* amorphous Ga-Zn-O with Ga:Zn = 5:1, Ga atom (bonded to 5 O; 3.36 Å from the defect) at an O vacancy holding one H (charge -1; as H on metal; the missing O was bonded to 3 Ga and 1 Zn; nearest metals Ga at 1.6 Å, Ga at 1.7 Å, Ga at 2.3 Å, Zn at 2.6 Å and Ga at 3.4 Å): r2SCAN (remark: such values missed their lab check; a learned potential made the glass; metals trap two of the electrons) ⁷¹Ga NMR quadrupolar coupling parameter C_Q -10.8 MHz, EFG asymmetry parameter η 0.32
* amorphous In-Ga-O with In:Ga = 1:2, Ga atom (bonded to 5 O; 3.53 Å from the defect) at an O vacancy holding one H (charge -1; as H on metal; the missing O was bonded to 2 In and 1 Ga; nearest metals In at 1.9 Å, In at 1.9 Å, Ga at 1.9 Å, In at 3.3 Å and Ga at 3.5 Å): r2SCAN (remark: such values missed their lab check; a learned potential made the glass; metals trap two of the electrons, and in HSE06 such forms are almost never as stable as charge +1; the sign means little, as η is near 1) ⁷¹Ga NMR quadrupolar coupling parameter C_Q -12.8 MHz, EFG asymmetry parameter η 0.92
* amorphous Ga-Zn oxide (Ga:Zn = 2:1), Ga atom (bonded to 4 O; 2.53 Å from the defect) at an O vacancy holding two H (charge +2; as one H on metal and a hydroxyl; the missing O was bonded to 2 Ga and 2 Zn; nearest metals Ga at 1.9 Å, Zn at 1.9 Å, Ga at 2.4 Å, Zn at 2.5 Å and Zn at 3.3 Å): r2SCAN (remark: such values missed their lab check; a learned potential made the glass) ⁷¹Ga NMR quadrupolar coupling parameter C_Q -12.4 MHz, EFG asymmetry parameter η 0.82
* amorphous In-Ga oxide (In:Ga = 1:5), Ga atom (bonded to 4 O; to 5 O without the defect; 2.01 Å from the defect) at an O vacancy (charge +2; the missing O was bonded to 1 In and 2 Ga; nearest metals In at 1.9 Å, Ga at 2.0 Å, Ga at 2.6 Å, Ga at 2.7 Å and In at 3.3 Å): HSE06 on r2SCAN geometries (remark: such values missed their lab check; a learned potential made the glass; includes a lasting rearrangement of the glass) ⁷¹Ga NMR quadrupolar coupling parameter C_Q -9.3 MHz